Computed values

With DFT (r2SCAN), we obtain for Zn₂CuIrBa₄ (112̄0) (P6̄m2) (11.1 Å film) a vacuum work function of 2.5 eV.
With HSEsol, we obtain for a (100)-oriented film of Rh₂Ge (about 11 Å thick, with Ir for the outermost Rh) a vacuum work function of 4.8 eV.
Calculations on WV (0 0 1) (P4/nmm) (12.2 Å film) with r²SCAN+SOC yield a vacuum work function of 4.2 eV.
Calculations on Ga₃Co₂Ti₃ (101̄0) (P6̄2m) (11.4 Å film) with r²SCAN+rVV10 yield a vacuum work function of 4.2 eV.
With TASK, we obtain for a sheet of Pd5SnTe2 (I4/mmm) (2 layers) (remark: doubtful) a vacuum work function of 4.3 eV.
Calculations on a (101̄0)-oriented film of AgHf₆Sb₂ (about 13 Å thick (on the ordered crystal's own axes), with Ti for the outermost Hf) with hybrid DFT (HSE06) (remark: doubtful) yield a vacuum work function of 3.8 eV.
Calculations on BiSnAg (101̄1) (R3̄m) (11.5 Å film) with DFT (PBEsol) yield a vacuum work function of 4.3 eV.
With DFT-LDA, we obtain for ordered Zr₀.₅Ti₀.₅Pd (1 1 0) (P4/mmm) (10.8 Å film) a vacuum work function of 3.7 eV.
With hybrid DFT (HSE06), we obtain for GaFeV (1 1 0) (I4mm) (6.0 Å film) a vacuum work function of 4.6 eV.
Calculations on In₂Ti₄C (0 0 1) (I4₁/amd) (12.7 Å film) with r²SCAN+rVV10 yield a vacuum work function of 4.2 eV.
Calculations on full-Heusler SnNi₂Zr (1 1 0) (8.8 Å film) with BEEF-vdW yield a vacuum work function of 4.3 eV.
With mTASK, we obtain for PtCuSrGe₂ (1 0 0) (I4̄m2) (12.9 Å film) a vacuum work function of 3.1 eV.
With HSE12s+SOC, we obtain for a neutral vacant tantalum site (VTa) in a sheet of AgNbTaS₄ (28-atom cell) (remark: doubtful) a vacuum work function of 6.1 eV.
With DFT (r2SCAN), we obtain for Al₄Ir₅Mo (1 0 1) (P4/mmm) (11.4 Å film) a vacuum work function of 4.0 eV.
With DFT (PBEsol), we obtain for Mo₈Ti (1 0 0) (C2/m) (6.0 Å film) a vacuum work function of 4.0 eV.
With hybrid DFT (HSE06), we obtain for a (100)-oriented film of CuAg₈ (about 9 Å thick ({731} on the underlying cubic axes), with Au for the outermost Ag) a vacuum work function of 4.4 eV.